Simulation summary

A Ga atom (bonded to 4 O; 3.23 Å from the defect) at an O vacancy (charge +2; the missing O was bonded to 1 In and 2 Ga; nearest metals Ga at 2.1 Å, Ga at 2.2 Å, In at 2.3 Å, Ga at 3.2 Å and In at 3.5 Å) in amorphous ternary oxide containing indium and gallium in a mole ratio of 2 to 1 was studied in r2SCAN meta-GGA (remark: not checked against measurements; a learned potential made the glass; without the cell's charged background, about 0.2 eV higher per unit of positive charge; with the core hole its sign may differ), where its initial-state gallium 1s core-electron binding energy minus its mean value in the film without defects equals -0.03 eV and its initial-state Ga 1s core-level binding energy shift relative to the same atom in the defect-free structure equals 0.08 eV.
A Ga atom (bonded to 4 O; 3.55 Å from the defect) (the lower in shift of 2 such) at an O vacancy with one H 2.2 Å away (charge -1; as H on metal; the missing O was bonded to 2 In and 1 Zn; the metals nearest to the vacant site are Zn at 1.7 Å, In at 2.0 Å, In at 2.4 Å, Zn at 2.9 Å and Ga at 3.5 Å) in amorphous In-Ga-Zn oxide (In:Ga:Zn = 2:1:2) was studied in r2SCAN meta-GGA (remark: not checked against measurements; a learned potential made the glass; metals trap two of the electrons, and in HSE06 such forms are almost never as stable as charge +1; without the cell's charged background, about 0.2 eV higher per unit of positive charge; with the core hole its sign may differ), where its initial-state gallium 1s core-electron binding energy minus its mean value in the film without defects equals 0.47 eV and its initial-state Ga 1s core-level binding energy shift relative to the same atom in the defect-free structure equals 0.27 eV.
A Ga atom (with a share of the trapped electrons; neighbours O at 1.88, 1.91 and 1.93 Å; nearest metal In at 2.66 Å; 1.38 Å from the defect) at an O vacancy (charge 0; the missing O was bonded to 1 In and 2 Ga; nearest metals Ga at 1.4 Å, In at 2.0 Å, Ga at 2.7 Å, Ga at 2.9 Å and Ga at 3.3 Å) in amorphous In-Ga oxide (In:Ga = 1:5) was studied in r2SCAN meta-GGA (remark: not checked against measurements; a learned potential made the glass; with the core hole its sign may differ), where its initial-state gallium 1s core-electron binding energy minus its mean value in the film without defects equals 0.06 eV and its initial-state Ga 1s core-level binding energy shift relative to the same atom in the defect-free structure equals 0.13 eV.
Within r2SCAN meta-GGA, a Ga atom (bonded to 4 O; to 5 O without the defect; 2.37 Å from the defect) at an O vacancy holding two H (charge 0; as two H on metals; the missing O was bonded to 3 Ga; nearest metals Ga at 1.9 Å, Ga at 2.3 Å, Ga at 2.4 Å, Ga at 2.9 Å and Ga at 3.0 Å) in amorphous ternary oxide containing indium and gallium in a mole ratio of 1 to 2 (remark: not checked against measurements; a learned potential made the glass; with the core hole its sign may differ) is found to have an initial-state gallium 1s core-electron binding energy minus its mean value in the film without defects of -0.02 eV and an initial-state Ga 1s core-level binding energy shift relative to the same atom in the defect-free structure of 0.31 eV.
Within r2SCAN meta-GGA, a Ga atom (bonded to 4 O; 2.76 Å from the defect) at an O vacancy holding one H (charge -1; as H on metal; the missing O was bonded to 1 In, 1 Ga and 1 Zn; nearest metals Zn at 2.2 Å, Ga at 2.2 Å, In at 2.5 Å, Ga at 2.8 Å and Zn at 3.1 Å) in amorphous phase of In-Ga-Zn-O with 1:4:1 cation stoichiometry (remark: not checked against measurements; a learned potential made the glass; it may ionize in a larger cell; metals trap two of the electrons, and in HSE06 such forms are almost never as stable as charge +1; without the cell's charged background, about 0.2 eV higher per unit of positive charge; with the core hole its sign may differ) is found to have an initial-state gallium 1s core-electron binding energy minus its mean value in the film without defects of -0.02 eV and an initial-state Ga 1s core-level binding energy shift relative to the same atom in the defect-free structure of 0.08 eV.
A Ga atom (neighbours O at 1.81, 1.82, 1.82 and 2.01 Å; nearest metal In at 2.85 Å; 2.9 Å from the defect) at an O vacancy (charge +2; the missing O was bonded to 1 In, 2 Ga and 1 Zn; nearest metals Zn at 2.4 Å, Ga at 2.5 Å, In at 2.8 Å, Ga at 2.9 Å and Ga at 3.5 Å) in amorphous phase of In-Ga-Zn-O with 3:2:1 cation stoichiometry was studied in r2SCAN meta-GGA (remark: not checked against measurements; a learned potential made the glass; without the cell's charged background, about 0.2 eV higher per unit of positive charge; with the core hole its sign may differ), where its initial-state gallium 1s core-electron binding energy minus its mean value in the film without defects equals 0.57 eV and its initial-state Ga 1s core-level binding energy shift relative to the same atom in the defect-free structure equals 0.42 eV.
Within r2SCAN meta-GGA, a Ga atom (bonded to 6 O; to 5 O without the defect; 3.91 Å from the defect) at an O vacancy (charge +2; the missing O was bonded to 4 Zn; nearest metals Zn at 2.3 Å, Zn at 2.5 Å, Zn at 2.7 Å, Zn at 2.7 Å and Ga at 3.3 Å) in amorphous ternary oxide containing gallium and zinc in a mole ratio of 1 to 1 (remark: not checked against measurements; a learned potential made the glass; without the cell's charged background, about 0.2 eV higher per unit of positive charge; with the core hole its sign may differ) is found to have an initial-state gallium 1s core-electron binding energy minus its mean value in the film without defects of 0.44 eV and an initial-state Ga 1s core-level binding energy shift relative to the same atom in the defect-free structure of 0.28 eV.
A Ga atom (bonded to 4 O; 3.56 Å from the defect) at an O vacancy holding one H (charge -1; as H on metal; the missing O was bonded to 4 In; nearest metals In at 2.2 Å, In at 2.3 Å, In at 2.5 Å, In at 2.6 Å and Ga at 3.5 Å) in amorphous phase of In-Ga-Zn-O with 3:1:1 cation stoichiometry was studied in r2SCAN meta-GGA (remark: not checked against measurements; a learned potential made the glass; it may ionize in a larger cell; metals trap two of the electrons, and in HSE06 such forms are almost never as stable as charge +1; without the cell's charged background, about 0.2 eV higher per unit of positive charge; with the core hole its sign may differ), where its initial-state gallium 1s core-electron binding energy minus its mean value in the film without defects equals 0.47 eV and its initial-state Ga 1s core-level binding energy shift relative to the same atom in the defect-free structure equals 0.10 eV.
Within r2SCAN meta-GGA, a Ga atom (bonded to 4 O; 3.81 Å from the defect) at an O vacancy (charge 0; the missing O was bonded to 2 In and 1 Ga; nearest metals Ga at 1.6 Å, In at 2.0 Å, In at 2.3 Å, In at 3.6 Å and In at 3.7 Å) in amorphous ternary oxide containing indium and gallium in a mole ratio of 1 to 1 (remark: not checked against measurements; a learned potential made the glass; with the core hole its sign may differ) is found to have an initial-state gallium 1s core-electron binding energy minus its mean value in the film without defects of 0.18 eV and an initial-state Ga 1s core-level binding energy shift relative to the same atom in the defect-free structure of 0.00 eV.
Within r2SCAN meta-GGA, a Ga atom (bonded to 4 O; 2.50 Å from the defect) at an O vacancy with one H 2.7 Å away (charge -1; as H on metal; the missing O was bonded to 1 In, 1 Ga and 1 Zn; the metals nearest to the vacant site are Zn at 1.8 Å, In at 1.8 Å, In at 2.8 Å, In at 2.9 Å and Ga at 3.1 Å) in amorphous In-Ga-Zn oxide (In:Ga:Zn = 4:2:3) (remark: not checked against measurements; a learned potential made the glass; metals trap two of the electrons, and in HSE06 such forms are almost never as stable as charge +1; without the cell's charged background, about 0.2 eV higher per unit of positive charge; with the core hole its sign may differ) is found to have an initial-state gallium 1s core-electron binding energy minus its mean value in the film without defects of -0.40 eV and an initial-state Ga 1s core-level binding energy shift relative to the same atom in the defect-free structure of -0.06 eV.
Within r2SCAN meta-GGA, a Ga atom (bonded to 4 O; 2.38 Å from the defect) at an O vacancy (charge +2; the missing O was bonded to 3 Ga; nearest metals Ga at 1.8 Å, Ga at 2.0 Å, Ga at 2.4 Å, Ga at 3.2 Å and Ga at 3.2 Å) in amorphous ternary oxide containing gallium and zinc in a mole ratio of 5 to 1 (remark: not checked against measurements; a learned potential made the glass; without the cell's charged background, about 0.2 eV higher per unit of positive charge; with the core hole its sign may differ) is found to have an initial-state gallium 1s core-electron binding energy minus its mean value in the film without defects of 0.21 eV and an initial-state Ga 1s core-level binding energy shift relative to the same atom in the defect-free structure of 0.10 eV.
A Ga atom (neighbours O at 1.89, 1.91, 1.94, 2.00 and 2.01 Å; nearest metal In at 3.11 Å) in amorphous phase of In-Ga-Zn-O with 2:3:1 cation stoichiometry (melt-quench model no. 6, without defects) was studied in r2SCAN meta-GGA (remark: not checked against measurements; a learned potential made the glass), where its initial-state gallium 1s core-electron binding energy minus its mean value in the film without defects equals -0.06 eV.
Within r2SCAN meta-GGA, a Ga atom (with a share of the trapped electrons; neighbours O at 1.85, 1.90 and 1.90 Å; nearest metal Zn at 2.71 Å; 1.59 Å from the defect) at an O vacancy (charge 0; the missing O was bonded to 1 In, 1 Ga and 1 Zn; nearest metals Ga at 1.6 Å, Zn at 1.6 Å, In at 1.9 Å, Ga at 3.5 Å and Ga at 3.6 Å) in amorphous InGaZnO4 (cooled at 3 K/ps) (remark: not checked against measurements; a learned potential made the glass; with the core hole its sign may differ) is found to have an initial-state gallium 1s core-electron binding energy minus its mean value in the film without defects of 0.43 eV and an initial-state Ga 1s core-level binding energy shift relative to the same atom in the defect-free structure of 0.34 eV.
A Ga atom (bonded to 5 O; 3.93 Å from the defect) at interstitial H (charge -1; as H on metal; nearest metals Ga at 1.7 Å, Ga at 1.9 Å, Ga at 2.8 Å, Ga at 3.2 Å and Ga at 3.3 Å) in Ga2O3 in the amorphous state was studied in r2SCAN meta-GGA (remark: not checked against measurements; a learned potential made the glass; usually not the lowest form at this charge; without the cell's charged background, about 0.2 eV higher per unit of positive charge; with the core hole its sign may differ), where its initial-state gallium 1s core-electron binding energy minus its mean value in the film without defects equals -0.28 eV and its initial-state Ga 1s core-level binding energy shift relative to the same atom in the defect-free structure equals -0.40 eV.
Within r2SCAN meta-GGA, a Ga atom (bonded to 4 O; 3.58 Å from the defect) at interstitial H (charge -1; as H on metal; nearest metals Zn at 1.6 Å, Zn at 1.9 Å, Ga at 2.5 Å, Zn at 2.6 Å and Ga at 3.0 Å) in amorphous In-Ga-Zn oxide (In:Ga:Zn = 1:1:2) (remark: not checked against measurements; a learned potential made the glass; usually not the lowest form at this charge; without the cell's charged background, about 0.2 eV higher per unit of positive charge; with the core hole its sign may differ) is found to have an initial-state gallium 1s core-electron binding energy minus its mean value in the film without defects of -0.08 eV and an initial-state Ga 1s core-level binding energy shift relative to the same atom in the defect-free structure of -0.06 eV.
A Ga atom (bonded to 4 O; 3.03 Å from the defect) at interstitial H (charge -1; as a hydroxyl; nearest metals Zn at 2.5 Å, Zn at 2.5 Å, Zn at 2.6 Å, Zn at 2.6 Å and Zn at 2.9 Å) in amorphous Ga-Zn oxide (Ga:Zn = 1:5) was studied in r2SCAN meta-GGA (remark: not checked against measurements; a learned potential made the glass; it may ionize in a larger cell; metals trap two of the electrons, and in HSE06 such forms are almost never as stable as charge +1; includes a lasting rearrangement of the glass; without the cell's charged background, about 0.2 eV higher per unit of positive charge; with the core hole its sign may differ), where its initial-state gallium 1s core-electron binding energy minus its mean value in the film without defects equals 0.21 eV and its initial-state Ga 1s core-level binding energy shift relative to the same atom in the defect-free structure equals 0.18 eV.
A Ga atom (bonded to 4 O; 3.31 Å from the defect) at interstitial H (charge -1; as H on metal; nearest metals Ga at 1.6 Å, Zn at 1.9 Å, Ga at 3.0 Å, Ga at 3.3 Å and Ga at 3.6 Å) in amorphous ternary oxide containing gallium and zinc in a mole ratio of 2 to 1 was studied in r2SCAN meta-GGA (remark: not checked against measurements; a learned potential made the glass; usually not the lowest form at this charge; includes a lasting rearrangement of the glass; without the cell's charged background, about 0.2 eV higher per unit of positive charge; with the core hole its sign may differ), where its initial-state gallium 1s core-electron binding energy minus its mean value in the film without defects equals -0.17 eV and its initial-state Ga 1s core-level binding energy shift relative to the same atom in the defect-free structure equals 0.22 eV.
Within r2SCAN meta-GGA, a Ga atom (bonded to 4 O; 3.67 Å from the defect) at an O vacancy with one H 2.9 Å away (charge -1; as H on metal; the missing O was bonded to 1 Ga and 3 Zn; the metals nearest to the vacant site are Zn at 1.7 Å, Ga at 1.7 Å, Zn at 1.7 Å, Zn at 2.6 Å and Zn at 2.9 Å) in amorphous phase of In-Ga-Zn-O with 1:3:6 cation stoichiometry (remark: not checked against measurements; a learned potential made the glass; metals trap two of the electrons, and in HSE06 such forms are almost never as stable as charge +1; without the cell's charged background, about 0.2 eV higher per unit of positive charge; with the core hole its sign may differ) is found to have an initial-state gallium 1s core-electron binding energy minus its mean value in the film without defects of 0.10 eV and an initial-state Ga 1s core-level binding energy shift relative to the same atom in the defect-free structure of -0.09 eV.
A Ga atom (bonded to 4 O; 3.70 Å from the defect) at an O vacancy (charge 0; the missing O was bonded to 1 In and 3 Ga; nearest metals Ga at 1.4 Å, In at 2.0 Å, Ga at 2.3 Å, Ga at 2.6 Å and Ga at 3.5 Å) in amorphous In-Ga-Zn oxide (In:Ga:Zn = 1:2:1) was studied in r2SCAN meta-GGA (remark: not checked against measurements; a learned potential made the glass; with the core hole its sign may differ), where its initial-state gallium 1s core-electron binding energy minus its mean value in the film without defects equals -0.05 eV and its initial-state Ga 1s core-level binding energy shift relative to the same atom in the defect-free structure equals -0.10 eV.
Within r2SCAN meta-GGA, a Ga atom (bonded to 5 O; to 4 O without the defect; 3.46 Å from the defect) at an O vacancy holding one H (charge -1; as H on metal; the missing O was bonded to 4 Zn; nearest metals Zn at 1.8 Å, Zn at 1.9 Å, Zn at 2.1 Å, Zn at 2.1 Å and Ga at 3.5 Å) in amorphous phase of In-Ga-Zn-O with 5:1:6 cation stoichiometry (remark: not checked against measurements; a learned potential made the glass; it may ionize in a larger cell; metals trap two of the electrons, and in HSE06 such forms are almost never as stable as charge +1; without the cell's charged background, about 0.2 eV higher per unit of positive charge; with the core hole its sign may differ) is found to have an initial-state gallium 1s core-electron binding energy minus its mean value in the film without defects of -0.31 eV and an initial-state Ga 1s core-level binding energy shift relative to the same atom in the defect-free structure of -0.13 eV.
Within r2SCAN meta-GGA, a Ga atom (bonded to 4 O; 3.27 Å from the defect) at interstitial H (charge +1; as a hydroxyl; nearest metals Zn at 2.4 Å, Ga at 2.4 Å, Zn at 2.6 Å, In at 2.7 Å and Ga at 3.3 Å) in amorphous In-Ga-Zn oxide (In:Ga:Zn = 1:1:4) (remark: not checked against measurements; a learned potential made the glass; includes a lasting rearrangement of the glass; without the cell's charged background, about 0.2 eV higher per unit of positive charge; with the core hole its sign may differ) is found to have an initial-state gallium 1s core-electron binding energy minus its mean value in the film without defects of -0.48 eV and an initial-state Ga 1s core-level binding energy shift relative to the same atom in the defect-free structure of -0.13 eV.
Within r2SCAN meta-GGA, a Ga atom (bonded to 4 O; 3.80 Å from the defect) at an O vacancy holding two H (charge 0; as two H on metals; the missing O was bonded to 1 Ga and 3 Zn; nearest metals Zn at 2.0 Å, Ga at 2.2 Å, Zn at 2.3 Å, Zn at 2.3 Å and Ga at 3.3 Å) in amorphous ternary oxide containing gallium and zinc in a mole ratio of 1 to 2 (remark: not checked against measurements; a learned potential made the glass; with the core hole its sign may differ) is found to have an initial-state gallium 1s core-electron binding energy minus its mean value in the film without defects of -0.04 eV and an initial-state Ga 1s core-level binding energy shift relative to the same atom in the defect-free structure of 0.27 eV.
A Ga atom (bonded to 4 O; to 5 O without the defect; 2.95 Å from the defect) at an O vacancy holding one H (charge +1; as H on metal; the missing O was bonded to 1 In, 2 Ga and 1 Zn; nearest metals Ga at 1.8 Å, Zn at 1.8 Å, In at 2.2 Å, Ga at 2.9 Å and In at 3.7 Å) in amorphous phase of In-Ga-Zn-O with 2:1:1 cation stoichiometry was studied in r2SCAN meta-GGA (remark: not checked against measurements; a learned potential made the glass; without the cell's charged background, about 0.2 eV higher per unit of positive charge; with the core hole its sign may differ), where its initial-state gallium 1s core-electron binding energy minus its mean value in the film without defects equals -0.02 eV and its initial-state Ga 1s core-level binding energy shift relative to the same atom in the defect-free structure equals -0.33 eV.